| Crystal | Case | Method | d_min(O_ads-Ru_surf) [Å] | Maximum change in Si–O bond length upon adsorption [Å] | Maximum change in C–H bond length upon adsorption [Å] | Maximum change in C–O bond length upon adsorption [Å] |
|---|---|---|---|---|---|---|
| SiMe3(OMe) adsorbed on bare Ru(0001) | coverage 0.99 per nm², intact | r2SCAN+rVV10 | 2.33 | 0.045 | 0.027 | 0.022 |